Computed values

We ran r²SCAN+rVV10 on an YB2 (11-20) (P6/mmm)/Se (10-10) (P3121) junction and found that its shortest distance across is 2.04 Å and its interface dipole is -1.73 eV.